Calculations on orthorhombic CoVO4(110) surface in Cmcm (13.5 Å film) with r2SCAN meta-GGA yield a valence band maximum below the vacuum level of 5.21 eV. With r2SCAN meta-GGA, we obtain for orthorhombic CdZnS2(110) surface in Pmc21 (3.4 Å film) a valence band maximum below the vacuum level of 6.07 eV. With HSE06 hybrid DFT, we obtain for orthorhombic Tl2Cu2SnSe4(110) surface in Fmm2 (8.0 Å film) a valence band maximum below the vacuum level of 5.89 eV. Calculations on trigonal MgZn2N2(10-11) surface in P-3m1 (10.2 Å film) with r2SCAN meta-GGA yield a valence band maximum below the vacuum level of 3.78 eV.